Calculated properties

- LiMgRbSe₂ (#119): PET-OMAD-S (machine-learned potential) G_VRH 13.73 GPa, modulus of elasticity (Hill average) 34.52 GPa, stiffness matrix element C11 56.11 GPa, stiffness matrix element C12 9.68 GPa, stiffness matrix element C13 11.67 GPa, stiffness matrix element C33 37.78 GPa
- Sc7GaN8 (Cmmm): PET-OMat-S (machine-learned potential) G_VRH 134.2 GPa, modulus of elasticity (Hill average) 327.1 GPa, Poisson's ratio (Voigt–Reuss–Hill average) 0.218, vL (polycrystal) 9.063 km/s, transverse elastic wave velocity in the polycrystal 5.439 km/s, elastic Debye temperature θD 797.0 K
- Ga3AlAsSb2P (Pm): PBEsol G_VRH 37.38 GPa, modulus of elasticity (Hill average) 93.62 GPa, largest normal-mode wavenumber at the simulation cell's Brillouin-zone center 403.1 cm^-1, E_mix (ref. Ga₃AlAsSb₃ and Ga₃AlAsP₃, both Pmm2) 16.14 meV/atom, Poisson's ratio (Voigt–Reuss–Hill average) 0.252, empirically predicted hardness HV 5.645 GPa
- B₅In₂N₆P (#160): PET-MAD-S 1.6 (machine-learned potential) G_VRH 46.74 GPa, modulus of elasticity (Hill average) 130.6 GPa, stiffness matrix element C11 223.4 GPa, stiffness matrix element C12 197.5 GPa, stiffness matrix element C13 146.2 GPa, stiffness matrix element C33 554.0 GPa